Calculated properties

r²SCAN ΔSCF on r²SCAN+rVV10 geometries gives a surface Rh atom (bonded to H and 9 Rh, and to N of the adsorbate; 0.1 Å above the adsorbate-free surface's top heavy atom) beside the adsorbed product of the step NH2* → NH* + H* (earlier: NH2 is adsorbed alone) on uncovered (111) face of rhodium (adsorption density 1.01 nm⁻²) (remark: the product may have lower forms) a Rh 3d5/2 binding energy (referenced to the Fermi level, calibrated to one measured line) of 307.19 eV, a Rh 3d5/2 relative binding energy (substrate line set to zero) of -0.03 eV, a Rh 3d5/2 initial-state shift vs. the substrate line of -0.20 eV and a final-state contribution to the Rh 3d5/2 core-level shift relative to the substrate peak of 0.17 eV.